Simulation summary

RhVO₄ (space group P2/c)
functional: r²SCAN
ΔH_f: -1.8 eV/atom

RbAgCuF5 (space group C2/c)
functional: r²SCAN
ΔH_f: -2.0 eV/atom

RbI (space group I4/mcm)
functional: PBE
ΔH_f: -1.5 eV/atom
lab value: RbI (B1, Fm-3m): formation enthalpy -333.9 kJ/mol (298.15 K)

Ru₂ZrIn (space group Fm3̄m)
functional: r²SCAN
ΔH_f: -0.5 eV/atom

KClO₃ phase I
functional: PBE
ΔH_f: -0.7 eV/atom
lab value: formation enthalpy -93.5 kcal/mol (monoclinic, 298 K)

Y(OH)₃·H₂O (space group Pmn2₁)
functional: r2SCAN+rVV10
ΔH_f: -1.8 eV/atom

CuBeP (space group P4/nmm)
functional: r²SCAN
ΔH_f: -0.2 eV/atom

Cs₃Sr₂Br₂Cl₅ (space group I4/mmm)
functional: r2SCAN0
ΔH_f: -2.5 eV/atom

BaZnAs (space group I4̄m2)
functional: r²SCAN
ΔH_f: -0.8 eV/atom

LuOBr (space group P4/nmm)
functional: vdW-DF3-opt2
ΔH_f: -3.0 eV/atom

Li2MgCl4 (space group I-4)
functional: PBE
ΔH_f: -1.9 eV/atom

Ba₂AsI (space group R3̄m)
functional: r2SCAN+rVV10
ΔH_f: -1.8 eV/atom

2-MnP₄
functional: r²SCAN
ΔH_f: -0.3 eV/atom

MgNi₅P₃ (space group Cmcm)
functional: r²SCAN
ΔH_f: -0.5 eV/atom

FeVO(PO₄) (space group C2/c)
functional: PBE+U
ΔH_f: -2.4 eV/atom

GaCr(BO3)2 (space group R-3)
functional: r2SCAN+U
ΔH_f: -2.5 eV/atom

KTlBr2 (space group R-3m)
functional: r2SCAN+rVV10
ΔH_f: -1.4 eV/atom

TaI₄ (space group C2/m)
functional: r2SCAN+rVV10
ΔH_f: -0.5 eV/atom

Cs₂PdICl₅ (space group I4mm)
functional: r2SCAN+rVV10
ΔH_f: -1.4 eV/atom

Cu2MnGeS4 (space group Pmn21)
functional: r2SCAN+rVV10
ΔH_f: -0.6 eV/atom

Cs₂Li₂Al₃Cl₁₃ (space group P1)
functional: r2SCAN+rVV10
ΔH_f: -2.1 eV/atom

Cs₂Be₂(SO₄)₃ (space group P1)
functional: r²SCAN
ΔH_f: -2.0 eV/atom

Cs5Cd2Tl10 (space group C2/m)
functional: r2SCAN+rVV10
ΔH_f: -0.2 eV/atom

Cs₂MoICl₅ (space group C2)
functional: r2SCAN+U+rVV10
ΔH_f: -1.6 eV/atom